Relaxed structures from a DFT study of interstitial O near the interface of amorphous SiO2 on amorphous InGaZnO4

They can include metastable forms and reference structures, such as a clean host or a free molecule. Learned potentials proposed many of the starting structures, and made any amorphous part.

A periodic cell (Ga20In20O151Si35Zn20, charge -2), relaxed in HSE06:
246
Lattice="11 0 0 0 11 0 0 0 26.3236" pbc="T T T"
Si 9.291 10.071 0.077
O 7.603 9.969 0.164
O 9.731 0.56 0.278
O 6.712 1.908 0.408
O 1.546 7.532 0.533
Zn 8.845 2.149 0.607
O 4.628 3.774 0.552
Zn 0.436 5.842 0.599
Ga 6.263 0.17 0.698
O 2.165 2.525 0.722
O 2.175 10.506 0.813
In 5.371 5.802 0.944
O 9.535 6.085 0.985
O 6.655 7.435 1.098
O 9.976 9.086 1.181
In 8.62 7.621 1.884
Zn 2.949 3.892 2.034
Ga 0.946 8.737 1.982
O 9.004 3.29 2.131
In 1.909 1.036 2.226
O 1.031 4.763 2.182
O 6.017 10.793 2.443
O 4.265 5.428 2.674
Ga 10.647 3.647 2.835
Zn 4.565 9.421 2.751
O 2.684 8.506 2.878
O 5.949 2.9 3.126
O 10.942 7.494 3.082
O 0.753 10.288 3.114
O 0.334 2.004 3.185
O 3.502 10.957 3.368
O 3.06 2.528 3.456
Zn 7.828 2.592 3.475
O 8.137 8.604 3.61
Ga 5.524 4.55 3.802
Zn 3.625 7.027 3.765
Zn 7.408 10.358 3.83
O 6.991 5.649 3.855
Zn 0.781 5.921 3.93
In 5.028 1.248 3.96
O 8.538 0.904 4.194
O 5.114 8.23 4.232
Ga 2.2 9.956 4.263
O 10.306 4.584 4.444
In 10.635 0.673 4.631
Zn 6.804 7.436 4.796
In 9.91 8.175 4.766
O 2.386 6.208 4.957
O 6.136 10.916 5.205
Ga 2.586 2.2 5.279
O 1.723 0.571 5.379
In 8.377 5.021 5.383
O 7.315 3.229 5.47
O 4.755 4.707 5.47
O 10.488 9.874 5.63
O 4.37 2.027 5.817
O 8.51 7.023 5.769
O 2.641 9.056 5.764
Zn 5.016 9.354 5.927
O 1.825 3.677 6.081
O 0.148 7.025 6.107
O 10.104 1.958 6.238
In 7.954 1.326 6.312
Zn 10.882 3.742 6.267
Ga 3.116 5.008 6.317
Ga 1.865 7.563 6.51
Ga 5.636 3.575 6.688
O 6.196 7.984 6.909
O 9.475 4.858 7.258
O 8.175 10.555 7.363
O 6.206 1.939 7.51
O 2.984 6.423 7.46
Zn 10.049 9.849 7.515
O 4.312 10.244 7.497
In 2.1 10.498 7.521
Ga 4.567 1.063 7.599
O 6.645 4.941 7.584
Ga 10.071 6.66 7.588
O 2.755 1.481 7.745
Ga 7.499 8.907 7.803
O 3.979 3.916 7.937
O 9.188 8.164 8.213
O 1.459 8.569 8.152
Zn 10.4 1.733 8.269
Zn 5.737 6.671 8.325
O 0.24 0.039 8.361
O 8.527 2.3 8.391
Ga 8.003 4.092 8.566
Ga 2.462 2.983 8.673
O 0.63 3.275 8.796
O 0.366 6.176 8.867
Ga 6.844 1.585 9.347
In 2.291 7.017 9.415
O 5.093 0.868 9.511
O 4.348 7.747 9.515
O 6.806 9.215 9.491
In 4.701 9.778 9.714
Zn 4.847 4.007 9.837
Ga 10.853 4.664 9.756
O 2.626 10.528 9.789
O 6.672 3.383 9.91
O 9.01 4.869 9.928
Zn 0.89 9.684 10.028
O 6.399 6.202 10.258
O 3.183 2.87 10.409
O 3.57 5.518 10.468
In 8.32 9.826 10.718
O 7.75 0.85 10.757
O 10.289 10.369 10.848
Ga 4.845 6.751 11.097
Ga 7.976 5.859 11.164
O 1.515 8.062 11.182
In 3.24 0.9 11.267
O 0.675 4.993 11.365
O 9.892 2.547 11.544
O 9.059 7.248 11.631
Zn 2.594 4.275 11.658
In 7.83 2.715 11.839
O 4.281 10.081 11.848
Ga 10.605 0.876 11.908
O 1.346 1.347 12.151
O 5.833 2.453 12.407
In 0.154 6.895 12.386
O 7.547 4.699 12.522
O 7.438 9.542 12.545
O 4.814 7.751 12.564
Zn 10.839 3.829 12.757
In 2.836 8.702 12.919
O 4.241 5.146 13.078
O 3.686 1.358 13.312
Ga 5.624 9.352 13.263
Zn 8.439 8.025 13.357
O 9.932 10.948 13.438
O 2.097 6.731 13.52
O 2.04 4.073 13.589
Zn 7.929 0.142 13.677
Si 5.255 1.605 13.686
O 10.212 5.463 13.684
O 10.333 8.325 13.729
O 1.389 9.955 13.831
O 6.003 0.168 13.861
In 5.973 4.304 13.897
O 8.271 2.042 13.981
Si 2.928 5.412 14.006
In 1.883 1.951 14.147
O 10.862 2.563 14.239
Si 10.843 9.786 14.185
O 6.906 8.077 14.529
O 4.125 9.251 14.585
O 5.399 2.61 14.912
Si 9.447 2.487 15.007
Si 9.753 5.407 15.23
O 6.261 5.586 15.392
O 9.068 3.971 15.547
O 3.311 5.515 15.571
O 8.713 6.584 15.599
Si 7.096 6.9 15.629
O 10.374 9.984 15.747
O 2.111 1.98 16.129
O 0.083 5.549 16.148
Si 4.094 9.684 16.136
O 9.665 1.499 16.27
O 5.365 10.625 16.412
O 2.769 10.48 16.607
O 7.907 10.694 16.593
Si 9.506 10.952 16.694
Si 3.589 5.067 17.092
O 6.704 7.43 17.119
O 4.245 8.429 17.132
O 4.413 3.703 17.159
Si 6.538 0.162 17.333
Si 2.509 0.95 17.261
O 6.366 1.762 17.518
Si 0.585 5.457 17.657
O 2.107 4.92 17.766
Si 5.293 7.474 17.89
Si 4.999 2.49 18.016
O 4.479 6.087 17.986
O 3.831 1.381 18.114
O 9.982 10.712 18.214
O 0.535 6.961 18.279
O 1.339 0.858 18.377
O 10.582 4.517 18.523
O 6.485 10.511 18.817
Si 10.936 0.663 19.103
O 10.1 2.031 19.306
O 5.715 8.041 19.369
O 5.37 3.066 19.493
O 2.567 8.101 19.596
Si 1.13 7.361 19.708
Si 10.337 3.542 19.777
Si 5.855 9.562 19.937
O 4.328 9.934 20.359
O 0.203 0.004 20.547
O 3.107 3.969 20.499
O 0.144 8.369 20.5
O 1.341 6.017 20.566
O 0.636 3.512 20.727
Si 4.688 3.816 20.721
O 9.086 4.052 20.69
O 5.24 5.329 20.905
Si 3.304 8.801 20.86
Si 1.759 4.572 21.117
O 6.705 9.73 21.29
Si 0.582 9.679 21.359
O 4.004 7.628 21.744
O 2.158 9.555 21.712
O 4.945 2.975 22.073
Si 4.982 6.393 22.087
Si 8.798 3.935 22.274
O 6.44 6.955 22.432
O 7.53 2.987 22.542
O 1.891 4.76 22.708
O 8.869 8.001 22.814
O 10.831 9.726 22.766
Si 6.756 10.334 22.8
O 6.079 0.799 22.907
Si 6.103 2.397 23.027
O 10.135 3.424 23.015
O 8.494 5.387 22.959
O 8.342 10.569 23.093
Si 7.825 6.849 23.208
O 4.345 5.572 23.353
Si 9.413 9.413 23.417
Si 2.89 5.091 23.917
O 6.104 9.331 23.852
O 5.777 2.875 24.535
Si 10.547 3.471 24.586
O 2.345 6.384 24.74
O 0.719 2.393 24.832
O 2.941 3.727 24.791
O 7.572 6.888 24.811
O 9.639 9.326 24.999
O 2.966 0.959 25.08
O 2.816 9.117 25.073
O 10.872 4.963 25.168
O 9.118 3.203 25.336
Si 2.23 2.395 25.437
In 6.179 8.442 25.647
In 8.681 5.274 25.68
Si 2.739 7.617 25.724
Si 3.161 10.522 25.868
Si 5.937 3.224 26.107
O 4.288 7.304 26.198
O 6.853 4.566 26.319
O 4.771 10.346 26.272

A periodic cell (Ga20In20O151Si35Zn20, charge +2, net moment 2 μB), relaxed in HSE06:
246
Lattice="11 0 0 0 11 0 0 0 26.3236" pbc="T T T"
Si 9.335 10.096 0.047
O 4.738 10.336 0.069
O 7.642 10.001 0.166
O 9.813 0.558 0.353
O 6.757 1.926 0.48
Zn 8.896 2.149 0.504
Zn 0.475 5.842 0.506
O 1.582 7.521 0.512
O 4.667 3.778 0.578
Ga 6.282 0.179 0.7
O 2.138 2.533 0.702
O 2.1 10.451 0.818
In 5.421 5.828 0.898
O 9.58 6.081 0.969
O 6.703 7.464 1.094
O 10.029 9.077 1.13
Zn 3.03 3.913 1.921
In 8.669 7.623 1.868
Ga 0.922 8.806 1.857
O 9.131 3.281 2.053
In 1.887 1.057 2.165
O 1.102 4.814 2.156
O 6.019 10.866 2.471
O 4.327 5.495 2.661
Zn 4.566 9.488 2.651
Ga 10.721 3.706 2.803
O 2.679 8.539 2.832
O 10.953 7.597 3.098
O 0.701 10.337 3.142
O 6.004 2.954 3.2
O 0.5 2.129 3.342
Zn 7.856 2.605 3.26
O 3.476 0.004 3.366
O 3.165 2.57 3.372
O 8.158 8.642 3.606
Zn 3.665 7.073 3.706
Ga 5.572 4.628 3.791
Zn 0.827 6.01 3.806
Zn 7.441 10.416 3.767
O 7.029 5.745 3.878
In 5.002 1.316 3.978
O 8.532 1.006 4.128
Ga 2.21 9.904 4.136
O 5.105 8.348 4.227
O 10.313 4.681 4.393
In 10.597 0.722 4.598
Zn 6.835 7.537 4.753
In 9.938 8.293 4.774
O 2.386 6.299 4.952
Ga 2.454 2.274 5.064
O 6.231 0.054 5.233
In 8.409 5.079 5.345
O 1.637 0.643 5.434
O 4.769 4.739 5.441
O 7.279 3.353 5.619
O 2.523 9.147 5.737
O 10.083 10.061 5.731
O 8.577 7.08 5.849
O 4.121 1.904 5.863
Zn 5.085 9.511 5.867
O 1.757 3.709 5.979
In 7.885 1.378 6.217
O 10.056 2.001 6.239
Zn 10.831 3.799 6.167
Ga 3.085 5.01 6.22
O 0.178 7.245 6.178
Ga 1.93 7.597 6.486
Ga 5.644 3.7 6.752
O 6.163 8.122 6.88
O 9.5 4.925 7.273
In 1.993 10.631 7.271
O 3.084 6.484 7.436
O 6.112 2.005 7.517
Ga 9.957 6.789 7.496
O 4.205 10.308 7.461
Ga 4.49 1.141 7.588
Zn 9.856 10.097 7.641
O 3.886 4.016 7.715
O 6.542 5.063 7.72
O 7.859 10.789 7.748
Zn 5.282 6.628 7.895
Ga 7.438 8.922 7.921
Zn 10.458 1.886 8.22
O 9.165 8.321 8.25
O 1.677 8.746 8.273
O 0.278 0.126 8.419
O 2.797 1.409 8.425
O 8.546 2.356 8.397
Ga 7.901 4.107 8.592
Ga 2.567 3.235 8.675
O 0.714 3.414 8.789
O 0.311 6.384 8.881
Ga 7.011 1.284 9.114
In 2.273 7.076 9.45
O 4.425 7.64 9.399
In 4.772 9.675 9.491
O 5.165 0.722 9.564
Ga 10.797 4.796 9.609
O 6.783 8.96 9.66
O 6.723 3.211 9.943
O 8.948 4.99 9.868
Zn 0.913 9.663 9.898
O 3.354 3.255 10.446
O 2.933 10.152 10.555
O 7.791 0.57 10.662
In 3.198 1.192 10.72
O 10.287 10.138 10.831
O 6.189 5.833 10.896
In 8.301 9.536 10.927
Zn 5.221 3.981 11.003
O 3.238 5.988 10.987
Ga 4.797 6.958 11.128
O 9.929 2.422 11.331
O 0.475 5.028 11.343
Ga 7.968 5.761 11.259
O 1.455 8.136 11.329
In 7.913 2.466 11.494
Ga 10.587 0.754 11.671
Zn 2.348 4.458 11.711
O 8.878 7.299 11.703
O 1.339 1.249 11.814
O 4.755 8.544 12.098
In 10.97 7.007 12.177
O 6.005 2.308 12.423
O 8.138 4.382 12.499
Zn 10.417 3.877 12.602
In 2.798 9.386 12.566
O 3.72 0.852 12.81
O 7.543 9.498 12.899
O 4.904 4.673 13.065
O 9.894 0.076 13.356
Si 5.102 1.408 13.442
O 2.535 3.568 13.421
Zn 8.506 7.939 13.637
Ga 5.755 9.15 13.604
O 10.419 5.599 13.67
O 10.422 8.44 13.663
O 1.353 10.294 13.816
O 5.945 0.132 13.926
Zn 7.912 0.198 13.881
In 1.752 1.584 13.877
In 6.765 3.856 14
O 10.844 2.619 14.073
O 2.131 7.079 14.092
Si 10.799 9.934 14.124
O 8.16 2.139 14.181
Si 3.907 4.011 14.164
O 6.609 7.65 14.41
O 4.051 9.24 14.497
O 4.768 2.598 14.567
Si 9.536 2.542 15.012
Si 9.866 5.498 15.177
O 1.95 7.381 15.228
O 8.694 6.642 15.349
O 3.615 4.981 15.42
O 9.159 4.062 15.455
O 6.506 5.139 15.487
Si 7.038 6.621 15.608
O 10.353 10.053 15.679
O 2.28 1.723 15.816
Si 4.051 9.533 16.116
O 0.076 5.656 16.184
O 9.763 1.551 16.252
O 5.388 10.391 16.386
O 7.912 10.749 16.412
O 2.727 10.282 16.614
Si 9.509 0.004 16.673
Si 3.657 4.843 17.049
O 6.69 7.232 17.045
O 4.239 8.195 16.974
Si 2.479 0.82 17.119
O 4.442 3.479 17.24
Si 6.542 0.021 17.29
O 6.287 1.603 17.477
O 2.131 4.841 17.591
Si 0.628 5.43 17.674
O 4.516 5.913 17.903
Si 5.281 7.323 17.85
O 1.196 0.899 18.087
O 3.752 1.187 18.076
Si 4.947 2.268 18.13
O 9.895 10.713 18.192
O 0.618 6.921 18.29
O 10.632 4.459 18.492
O 6.607 10.341 18.741
Si 10.93 0.653 19.036
O 10.094 2.003 19.305
O 5.725 7.943 19.282
O 5.334 2.822 19.594
O 2.629 8.048 19.578
Si 1.192 7.321 19.731
Si 10.351 3.514 19.779
Si 5.912 9.454 19.898
O 4.391 9.871 20.274
O 0.368 10.962 20.408
O 3.119 3.906 20.463
O 0.205 8.336 20.5
O 1.389 5.96 20.556
O 0.652 3.471 20.716
O 9.094 4.049 20.661
Si 4.685 3.723 20.761
Si 3.367 8.758 20.839
O 5.271 5.235 20.882
Si 1.787 4.514 21.119
O 6.736 9.649 21.257
Si 0.659 9.668 21.317
O 4.082 7.582 21.701
O 2.229 9.521 21.692
Si 5.041 6.331 22.055
O 4.902 2.958 22.157
Si 8.805 3.929 22.251
O 6.5 6.908 22.379
O 7.511 3.014 22.524
O 1.94 4.704 22.705
O 10.858 9.788 22.69
O 6.102 0.779 22.832
O 8.92 8.007 22.802
Si 6.778 10.313 22.754
Si 6.116 2.369 23.035
O 10.15 3.396 22.962
O 8.556 5.383 22.96
O 8.359 10.57 23.034
Si 7.878 6.846 23.176
O 4.395 5.545 23.34
Si 9.455 9.441 23.363
O 6.119 9.343 23.839
Si 2.944 5.056 23.904
Si 10.568 3.465 24.526
O 5.822 2.788 24.574
O 2.394 6.345 24.738
O 0.735 2.383 24.79
O 2.989 3.699 24.799
O 7.605 6.893 24.784
O 9.681 9.398 24.954
O 2.965 0.929 25.121
O 10.894 4.954 25.124
O 2.841 9.104 25.073
O 9.13 3.209 25.27
Si 2.235 2.38 25.409
In 8.718 5.281 25.642
In 6.246 8.434 25.611
Si 2.78 7.594 25.7
Si 3.147 10.491 25.891
Si 5.975 3.217 26.119
O 4.335 7.311 26.18
O 6.886 4.567 26.31

A periodic cell (Ga20In20O151Si35Zn20, charge -1, net moment 1 μB), relaxed in HSE06:
246
Lattice="11 0 0 0 11 0 0 0 26.3236" pbc="T T T"
O 6.859 4.577 0.014
Si 9.301 10.087 0.084
O 7.612 9.982 0.168
O 9.744 0.57 0.329
O 6.704 1.917 0.409
O 1.538 7.533 0.523
Zn 8.837 2.161 0.59
O 4.626 3.788 0.553
Zn 0.433 5.838 0.58
Ga 6.261 0.176 0.694
O 2.155 2.528 0.707
O 2.166 10.502 0.803
In 5.369 5.818 0.939
O 9.532 6.083 0.98
O 6.64 7.46 1.103
O 9.979 9.081 1.178
In 8.609 7.622 1.865
Zn 2.955 3.895 1.997
Ga 0.917 8.736 1.95
O 9.005 3.288 2.131
In 1.892 1.037 2.198
O 1.028 4.764 2.174
O 6.008 10.792 2.443
O 4.265 5.436 2.674
Zn 4.561 9.415 2.732
Ga 10.647 3.647 2.827
O 2.681 8.5 2.858
O 5.942 2.888 3.139
O 10.941 7.498 3.086
O 0.731 10.286 3.097
O 0.351 2.015 3.209
O 3.055 2.535 3.43
O 3.49 10.956 3.358
Zn 7.818 2.587 3.453
O 8.126 8.592 3.605
Ga 5.514 4.544 3.794
Zn 3.613 7.026 3.764
Zn 7.403 10.348 3.808
O 6.984 5.64 3.855
Zn 0.778 5.92 3.905
In 5.017 1.236 3.964
O 8.517 0.905 4.18
Ga 2.191 9.924 4.205
O 5.103 8.237 4.251
O 10.311 4.573 4.45
In 10.606 0.667 4.609
Zn 6.797 7.424 4.784
In 9.898 8.17 4.761
O 2.375 6.189 4.956
Ga 2.549 2.204 5.218
O 6.154 10.921 5.217
O 1.695 0.565 5.363
In 8.382 5.01 5.362
O 7.293 3.236 5.504
O 4.743 4.677 5.463
O 10.417 9.887 5.638
O 2.553 9.038 5.731
O 4.304 1.979 5.817
O 8.493 7.014 5.776
Zn 5.056 9.346 5.938
O 1.818 3.64 6.136
O 0.123 7.021 6.106
O 10.067 1.934 6.24
In 7.904 1.297 6.293
Zn 10.854 3.717 6.272
Ga 3.111 5.003 6.306
Ga 1.836 7.538 6.517
Ga 5.632 3.583 6.701
O 6.17 7.972 6.971
O 9.443 4.845 7.266
In 2.003 10.49 7.357
O 8.097 10.565 7.437
O 6.152 1.921 7.501
O 2.954 6.407 7.466
Zn 9.969 9.87 7.517
O 4.242 10.209 7.471
Ga 4.511 1.039 7.577
Ga 10.032 6.655 7.571
O 6.586 4.941 7.659
O 2.709 1.413 7.817
O 3.956 3.92 7.914
Ga 7.482 8.88 7.856
O 9.179 8.161 8.227
O 1.474 8.581 8.156
Zn 10.353 1.712 8.267
O 0.215 0.018 8.354
O 8.481 2.274 8.402
Zn 5.696 6.67 8.426
Ga 2.403 3.012 8.553
Ga 7.958 4.064 8.58
O 0.573 3.276 8.758
O 0.345 6.192 8.858
Ga 6.807 1.519 9.312
In 2.303 7.014 9.427
O 5.046 0.802 9.491
O 4.344 7.684 9.584
O 6.794 9.13 9.561
In 4.693 9.712 9.618
Ga 10.799 4.677 9.699
Zn 4.817 4.042 9.822
O 2.507 10.554 9.812
O 6.621 3.318 9.915
O 8.962 4.861 9.929
Zn 0.791 9.605 9.958
O 3.125 2.928 10.311
O 6.332 6.115 10.404
O 3.507 5.516 10.559
O 7.644 0.756 10.761
In 8.276 9.751 10.828
O 10.246 10.34 10.856
In 3.15 1.044 11.18
Ga 7.959 5.813 11.22
O 1.46 8.048 11.154
Ga 4.816 6.648 11.326
O 0.563 4.943 11.36
O 9.787 2.47 11.496
O 3.791 10.095 11.527
Zn 2.412 4.245 11.572
O 9.04 7.208 11.687
In 7.741 2.635 11.782
Ga 10.595 0.85 11.892
O 1.294 1.485 12.108
O 5.768 2.432 12.407
In 0.184 6.882 12.372
O 4.857 8.072 12.438
O 7.632 4.6 12.57
Zn 10.583 3.815 12.664
O 7.572 9.485 12.746
In 2.821 8.782 12.926
O 4.547 5.455 13.094
O 3.637 1.26 13.265
O 2.22 6.758 13.441
O 2.371 4.104 13.517
Zn 8.552 7.934 13.475
O 9.978 10.979 13.465
Si 5.193 1.528 13.65
Ga 5.814 9.149 13.607
Zn 7.94 0.166 13.742
O 10.252 5.474 13.691
O 10.431 8.329 13.741
O 5.958 0.086 13.754
Si 3.134 5.501 13.944
O 1.425 10.024 13.858
O 8.27 2.047 14.026
In 6.062 4.206 13.954
In 1.898 2.04 14.111
O 10.878 2.662 14.201
Si 10.882 9.812 14.202
O 6.903 7.918 14.591
O 4.157 9.192 14.658
O 5.348 2.518 14.891
Si 9.484 2.503 15.011
Si 9.822 5.398 15.245
O 6.399 5.417 15.509
O 3.441 5.571 15.532
O 9.108 3.981 15.571
O 8.784 6.591 15.608
Si 7.155 6.773 15.731
O 10.385 9.967 15.758
O 2.127 1.982 16.088
O 0.153 5.555 16.137
O 9.756 1.501 16.248
Si 4.122 9.695 16.197
O 5.404 10.652 16.376
O 2.793 10.487 16.637
O 7.933 10.742 16.556
Si 9.54 10.966 16.694
O 4.467 3.721 17.121
Si 3.653 5.091 17.062
Si 2.518 0.979 17.247
O 6.76 7.37 17.179
O 4.336 8.476 17.219
Si 6.564 0.183 17.329
O 6.388 1.777 17.527
O 2.168 4.935 17.715
Si 0.646 5.469 17.654
Si 5.019 2.515 18.01
O 4.517 6.097 17.998
Si 5.349 7.47 17.957
O 3.841 1.415 18.093
O 9.988 10.734 18.219
O 1.337 0.902 18.349
O 0.59 6.975 18.266
O 10.639 4.528 18.512
O 6.51 10.49 18.789
Si 10.947 0.694 19.101
O 10.103 2.058 19.3
O 5.786 8.032 19.426
O 5.38 3.098 19.484
O 2.603 8.104 19.605
Si 1.16 7.378 19.707
Si 10.359 3.566 19.773
Si 5.895 9.573 19.951
O 4.363 9.938 20.352
O 0.232 0.032 20.537
O 3.118 3.994 20.481
O 0.173 8.396 20.483
O 1.345 6.027 20.56
O 0.652 3.519 20.727
Si 4.697 3.84 20.718
O 9.109 4.097 20.676
O 5.25 5.351 20.91
Si 3.33 8.818 20.868
Si 1.772 4.585 21.113
Si 0.606 9.704 21.35
O 6.747 9.783 21.293
O 2.182 9.585 21.703
O 4.019 7.649 21.764
O 4.945 2.992 22.067
Si 4.997 6.411 22.098
Si 8.809 3.97 22.259
O 6.453 6.978 22.44
O 7.529 3.034 22.518
O 1.908 4.771 22.703
O 8.88 8.036 22.826
O 10.85 9.748 22.753
Si 6.783 10.373 22.81
O 6.1 0.834 22.917
Si 6.113 2.432 23.02
O 10.137 3.44 23.001
O 8.515 5.419 22.962
O 8.367 10.609 23.11
Si 7.84 6.878 23.212
O 4.36 5.584 23.363
Si 9.436 9.447 23.42
Si 2.903 5.095 23.915
O 6.125 9.363 23.852
O 5.792 2.912 24.531
Si 10.546 3.474 24.572
O 2.348 6.379 24.744
O 0.718 2.393 24.814
O 2.948 3.725 24.784
O 7.581 6.907 24.817
O 9.671 9.367 25.002
O 2.966 0.959 25.074
O 2.816 9.118 25.065
O 10.87 4.963 25.163
O 9.115 3.204 25.321
Si 2.227 2.395 25.42
In 6.178 8.456 25.638
In 8.682 5.277 25.665
Si 2.737 7.619 25.718
Si 3.159 10.522 25.86
Si 5.938 3.24 26.106
O 4.287 7.314 26.196
O 4.767 10.346 26.277

A periodic cell (Ga20In20O150Si35Zn20), relaxed in r2SCAN:
245
Lattice="11 0 0 0 11 0 0 0 26.3236" pbc="T T T"
O 4.773 10.302 0.009
Si 9.337 10.08 0.09
O 7.645 9.984 0.159
O 9.812 0.547 0.411
O 6.759 1.895 0.462
O 1.531 7.488 0.487
Zn 8.866 2.128 0.583
O 4.658 3.738 0.592
Zn 0.456 5.785 0.554
Ga 6.286 0.154 0.719
O 2.146 2.52 0.703
O 2.124 10.458 0.777
In 5.404 5.798 0.944
O 9.556 6.018 0.971
O 6.668 7.45 1.122
O 9.999 9.031 1.157
In 8.648 7.557 1.899
Ga 0.875 8.71 1.891
Zn 2.96 3.896 1.969
O 9.017 3.245 2.135
In 1.853 1.013 2.159
O 1.033 4.743 2.171
O 5.992 10.79 2.465
O 4.242 5.42 2.651
Zn 4.539 9.407 2.659
Ga 10.653 3.631 2.829
O 2.635 8.473 2.8
O 5.945 2.86 3.145
O 10.884 7.477 3.062
O 0.676 10.27 3.091
O 0.418 2.038 3.307
O 3.448 10.944 3.317
O 3.096 2.538 3.409
Zn 7.799 2.507 3.398
O 8.115 8.582 3.626
Zn 3.599 7.013 3.718
Ga 5.49 4.523 3.77
O 6.946 5.654 3.826
Zn 7.348 10.313 3.825
Zn 0.729 5.917 3.898
In 4.958 1.24 3.995
Ga 2.171 9.867 4.131
O 8.494 0.865 4.174
O 5.071 8.248 4.184
O 10.282 4.544 4.448
In 10.571 0.631 4.614
Zn 6.773 7.442 4.794
In 9.893 8.187 4.773
O 2.357 6.143 4.89
Ga 2.447 2.213 5.122
O 6.116 10.937 5.237
In 8.33 4.963 5.298
O 1.661 0.554 5.386
O 4.697 4.6 5.42
O 7.21 3.202 5.571
O 2.592 9.009 5.654
O 10.453 9.874 5.718
O 8.517 6.964 5.783
O 4.129 1.881 5.898
Zn 4.955 9.372 5.895
O 0.145 6.989 6.044
O 1.728 3.585 6.139
Ga 3.048 4.945 6.233
In 7.843 1.264 6.297
O 10.027 1.867 6.284
Zn 10.775 3.67 6.285
Ga 1.851 7.53 6.47
Ga 5.54 3.556 6.748
O 6.152 7.998 6.795
O 9.355 4.79 7.23
In 1.943 10.489 7.248
O 3.07 6.422 7.352
O 6.046 1.858 7.542
Ga 9.984 6.619 7.474
O 4.145 10.166 7.497
O 8.028 10.539 7.472
Ga 4.42 0.97 7.626
Zn 9.905 9.9 7.575
O 6.445 4.98 7.669
O 3.859 3.948 7.814
Ga 7.444 8.799 7.841
Zn 5.212 6.638 7.937
O 1.483 8.604 8.082
O 9.172 8.133 8.184
O 2.682 1.281 8.308
Zn 10.319 1.712 8.315
O 0.232 -0.001 8.434
O 8.432 2.278 8.426
Ga 7.899 4.107 8.515
Ga 2.38 3.087 8.553
O 0.378 6.089 8.669
O 0.529 3.267 8.793
Ga 6.76 1.428 9.276
O 4.293 7.614 9.305
In 2.281 6.997 9.39
O 5.016 0.645 9.603
O 6.806 9.025 9.556
Ga 10.732 4.728 9.691
Zn 0.615 9.521 9.84
In 4.766 9.509 9.757
O 6.559 3.292 9.851
O 8.853 5.016 9.86
Zn 4.905 4.383 10.1
O 3.202 3.099 10.289
O 3.357 5.632 10.737
O 7.585 0.672 10.754
In 3.12 1.097 10.765
O 1.106 7.979 10.832
O 2.915 10.053 10.773
O 10.139 10.32 10.812
O 5.993 5.9 10.962
In 8.213 9.573 10.961
Ga 7.8 5.94 11.201
O 9.817 2.522 11.338
O 0.48 4.968 11.374
In 7.799 2.668 11.469
Zn 2.291 4.234 11.598
O 8.637 7.487 11.639
Ga 10.534 0.87 11.697
O 1.271 1.424 11.816
Ga 4.446 6.606 11.97
O 4.942 8.521 12.112
O 5.997 2.59 12.52
O 8.14 4.568 12.489
In 0.637 6.915 12.504
Zn 10.289 3.987 12.624
In 2.882 9.225 12.743
O 3.695 1.13 12.875
O 2.691 7.173 12.955
O 7.6 9.684 13.015
O 4.79 5.188 13.288
O 9.941 0.174 13.399
Si 5.083 1.664 13.504
O 2.495 3.771 13.465
Zn 8.627 7.99 13.528
O 10.548 8.494 13.59
Ga 5.857 9.23 13.616
O 10.447 5.686 13.722
Zn 7.901 0.419 13.84
O 1.415 10.386 13.825
In 1.766 1.7 13.874
In 6.706 4.094 13.948
O 5.924 0.38 13.988
O 10.854 2.735 14.076
Si 10.858 9.997 14.104
O 8.178 2.31 14.245
Si 3.803 4.311 14.248
O 6.751 7.724 14.423
O 4.741 2.929 14.587
O 4.184 9.323 14.555
Si 9.572 2.652 15.054
Si 9.963 5.597 15.254
O 8.816 6.75 15.483
O 9.284 4.162 15.593
O 3.482 5.172 15.576
O 6.605 5.249 15.568
Si 7.155 6.736 15.654
O 10.397 10.073 15.672
O 2.305 1.843 15.839
O 0.239 5.768 16.2
Si 4.112 9.613 16.159
O 9.836 1.603 16.255
O 5.45 10.449 16.474
O 7.972 10.812 16.48
O 2.78 10.383 16.622
Si 9.578 0.051 16.658
O 4.238 8.274 17.038
Si 2.531 0.924 17.121
O 6.726 7.361 17.076
Si 3.658 4.962 17.171
Si 6.61 0.117 17.332
O 4.477 3.603 17.288
O 6.348 1.709 17.469
Si 0.666 5.525 17.724
O 2.163 4.918 17.807
Si 5.319 7.422 17.883
O 4.562 6.01 18.015
O 1.275 1.006 18.137
O 3.818 1.279 18.076
Si 5.008 2.366 18.125
O 9.992 10.763 18.183
O 0.62 7.012 18.36
O 10.613 4.561 18.501
O 6.648 10.491 18.821
Si 10.985 0.728 19.039
O 10.117 2.069 19.305
O 5.767 8.051 19.317
O 5.405 2.886 19.609
O 2.663 8.145 19.626
Si 10.359 3.587 19.772
Si 1.231 7.404 19.783
Si 5.957 9.554 19.937
O 0.405 0.044 20.431
O 3.153 3.946 20.436
O 4.437 9.961 20.355
O 1.454 6.046 20.615
O 0.238 8.409 20.564
O 0.67 3.551 20.7
O 9.109 4.103 20.686
Si 4.717 3.772 20.763
O 5.289 5.289 20.906
Si 3.406 8.84 20.895
Si 1.829 4.565 21.108
O 6.801 9.686 21.295
Si 0.689 9.757 21.356
O 4.109 7.642 21.748
O 2.26 9.605 21.747
Si 5.067 6.381 22.086
O 4.904 2.993 22.16
Si 8.819 3.956 22.275
O 6.54 6.943 22.389
O 7.511 3.052 22.532
O 1.992 4.683 22.7
O 10.864 9.88 22.717
O 6.105 0.802 22.839
O 8.956 8.043 22.836
Si 6.791 10.335 22.798
Si 6.115 2.394 23.042
O 10.152 3.387 22.985
O 8.582 5.408 23.014
O 8.364 10.605 23.126
Si 7.903 6.886 23.215
O 4.431 5.576 23.369
Si 9.481 9.482 23.411
O 6.109 9.342 23.846
Si 2.972 5.061 23.913
O 5.814 2.803 24.576
Si 10.583 3.427 24.554
O 2.383 6.352 24.708
O 0.771 2.356 24.774
O 3.014 3.706 24.809
O 7.61 6.925 24.817
O 9.742 9.411 24.992
O 3.017 0.935 25.096
O 10.912 4.922 25.138
O 2.843 9.087 25.055
O 9.152 3.151 25.312
Si 2.268 2.374 25.414
In 8.709 5.248 25.625
In 6.197 8.441 25.647
Si 2.754 7.582 25.703
Si 3.169 10.484 25.866
Si 5.968 3.197 26.135
O 4.301 7.287 26.205
O 6.881 4.551 26.31
